DFT results

Within r2SCAN, the (10-10) surface of Y3PtPd2In3 in P-62m (6.6 Å film) is found to have a ⟨dNN⟩ of 2.802 Å, a film thickness measured between the outermost atomic centers of 4.900 Å and a shortest interatomic distance d_min of 2.710 Å.